Computed values

Ga2SbSe (I41/amd) by r2SCAN+rVV10 → density 6.50 g/cm³, energy above competing phases 230 meV/atom, cohesive energy 3.10 eV/atom, states at Fermi level 0.29 per eV per atom
FeVO4 (Cmcm, No. 63) by DFT (r2SCAN) → density 3.99 g/cm³, energy above competing phases 12 meV/atom, cohesive energy 5.60 eV/atom; vs lab value: FeVO4 (P-1): density = 3.6 g/cm³
ErAuAl4Si2 (R-3m) by DFT (r2SCAN) → mean energy of a set of vacancies 1.44 eV
wittichenite (BiCu3S3) by DFT (r2SCAN) → bulk modulus 43 GPa
CaPd6Bi (P4/mmm, No. 123) by DFT (r2SCAN) → formation energy -0.40 eV per atom
BSb (F-43m, No. 216) by HSE06 with spin-orbit coupling where it matters, at 300 K → density-of-states mass of the holes in HSE06 0.51 mₑ
chalcopyrite CuBSe2 (I-42d, No. 122) by DFT (r2SCAN) → bulk modulus 97 GPa
C15b MgCu4Sn, (110)-oriented surface by RPBE → adsorption energy of Cl by RPBE -1.27 eV, adsorption energy of OH by RPBE -0.53 eV, adsorption energy of Cl less that of OH by RPBE -0.74 eV
CaYAlO4 (I4mm) by r2SCAN+rVV10 → volume 11.1 Å³ per atom
Y4N3 (R-3m), neutral N vacancy, N-rich by DFT (r2SCAN) → formation energy 4.38 eV
ZrSnO3 (R-3, No. 148) by DFT (r2SCAN) → formation energy -2.67 eV per atom
TaNb2C3 (C2/m, No. 12) by r2SCAN, for its lowest face → surface energy 1.61 J/m², work function 3.61 eV
LaNi6Si4 (P-6m2, No. 187), (20-21)-oriented surface, no spin by DFT (r2SCAN) → surface energy 1.47 J/m²
K2HgO2 (I4/mmm) by G0W0 with spin-orbit coupling → computed band gap 4.23 eV
Sc2N (R-3m, No. 166), (10-17)-oriented surface by DFT-PBEsol → surface energy 1.50 J/m²
CuHf4N3 (R-3m, No. 166) by DFT (r2SCAN) → shear modulus 118 GPa, Young's modulus 297 GPa
wurtzite AlN (P63mc), (21-30) surface by r2SCAN+rVV10 → surface energy 2.74 J/m²
larsenite (PbZnSiO4) by DFT (r2SCAN) → formation energy -2.17 eV per atom
cubic double perovskite Sr2AlTaO6 by DFT (r2SCAN) → formation energy -3.37 eV per atom
Nb2W3Mo4 (I4/mmm, No. 139), (116)-oriented surface by DFT (r2SCAN) → surface energy 3.37 J/m²
ε-W2C by DFT-PBEsol → magnetic moment 0.00 μB per atom
Ca2Zn15Al2 (R-3m, No. 166) by DFT (r2SCAN) → magnetic moment 0.00 μB per atom
CeScSb (I4/mmm, No. 139) by DFT (r2SCAN) → volume 28.3 Å³ per atom
xenotime YPO4 (I41/amd) by r2SCAN+rVV10 → shear modulus 66 GPa, Young's modulus 173 GPa